First-principles data

When neutral Vac_Cu in KCuH3 (space group I4/mcm) (supercell of 30 atoms) is calculated with DFT-r2SCAN, the average outward displacement of the defect's nearest neighbors is 0.606 Å and the largest displacement magnitude among host-lattice atoms is 1.033 Å. We ran PBE+D3(BJ) on a neutral Te vacancy (site 1 of 3) in Sb4SeTe5 (space group C2/m) (30-atom cell) and found that its average outward displacement of the defect's nearest neighbors is -0.162 Å and its largest displacement magnitude among host-lattice atoms is 0.259 Å. We ran DFT-PBEsol on neutral Zn_Ti in Ti2PdZn (space group P4/mmm) (32-atom simulation cell, +2% equibiaxial strain parallel to (001)) and found that its average outward displacement of the defect's nearest neighbors is -0.023 Å and its largest displacement magnitude among host-lattice atoms is 0.127 Å. We ran DFT-PBEsol on a neutral Cd-on-Zn antisite in CdZnSe2 (space group R3m) (under +2% of biaxial strain in the (0001) plane ({111} on the underlying cubic axes), 28-atom cell) and found that its average outward displacement of the defect's nearest neighbors is 0.152 Å and its largest displacement magnitude among host-lattice atoms is 0.156 Å. We ran DFT-PBE on neutral Vac_Sc (14-fold site) in Sc2In (space group P6_3/mmc) (supercell of 36 atoms) and found that its average outward displacement of the defect's nearest neighbors is -0.035 Å and its largest displacement magnitude among host-lattice atoms is 0.397 Å. When a neutral Ge vacancy (next to 1 S and 2 Se) in Ge4S2TeSe (space group Pm) (32-atom cell) is calculated with rVV10, the average outward displacement of the defect's nearest neighbors is 0.337 Å and the largest displacement magnitude among host-lattice atoms is 0.641 Å. We ran DFT-r2SCAN on neutral Vac_N (site 2 of 4) in TiMoN2 (space group P3m1) (supercell of 32 atoms) and found that its average outward displacement of the defect's nearest neighbors is 0.013 Å and its largest displacement magnitude among host-lattice atoms is 0.051 Å. We ran DFT-PBE on a neutral vanadium-on-Hf antisite defect (site 2 of 2) in Hf2TiVO8 (space group Pm) (supercell of 24 atoms) and found that its average outward displacement of the defect's nearest neighbors is -0.114 Å and its largest displacement magnitude among host-lattice atoms is 0.191 Å. When neutral In_Al in ScInGaAlN4 (space group P2/m) (supercell of 32 atoms) is calculated with DFT-PBEsol, the average outward displacement of the defect's nearest neighbors is 0.119 Å and the largest displacement magnitude among host-lattice atoms is 0.126 Å. We ran DFT-PBEsol on neutral Vac_B (site 3 of 3) in GaAl2B3N6 (space group Cm) (supercell of 36 atoms) and found that its average outward displacement of the defect's nearest neighbors is 0.427 Å and its largest displacement magnitude among host-lattice atoms is 0.657 Å. When neutral Vac_Si (site 6 of 9) in SnSi9 (space group Cm) (supercell of 30 atoms) is calculated with DFT-r2SCAN, the average outward displacement of the defect's nearest neighbors is -0.176 Å and the largest displacement magnitude among host-lattice atoms is 0.415 Å. When neutral Ga_As (next to 1 Ga and 3 In) in CuPt-ordered InGaAs2 (supercell of 28 atoms) is calculated with DFT-PBEsol, the average outward displacement of the defect's nearest neighbors is -0.022 Å and the largest displacement magnitude among host-lattice atoms is 0.108 Å. We ran DFT-PBEsol on a neutral In vacancy in corundum-type In2O3 (space group R-3c) (30-atom cell) and found that its average outward displacement of the defect's nearest neighbors is 0.204 Å and its largest displacement magnitude among host-lattice atoms is 0.235 Å. When neutral Vac_O in cubic SrTiO3 (supercell of 40 atoms) is calculated with DFT-PBE, the average outward displacement of the defect's nearest neighbors is 0.071 Å and the largest displacement magnitude among host-lattice atoms is 0.094 Å. When neutral Zn_Hg in HgZn3Se2Te2 (space group Pmm2) (supercell of 32 atoms) is calculated with DFT-PBEsol, the average outward displacement of the defect's nearest neighbors is -0.158 Å and the largest displacement magnitude among host-lattice atoms is 0.165 Å. When neutral Vac_Ti in ZrTiSi4 (space group Amm2) (supercell of 30 atoms) is calculated with DFT-PBEsol, the average outward displacement of the defect's nearest neighbors is -0.091 Å and the largest displacement magnitude among host-lattice atoms is 0.155 Å.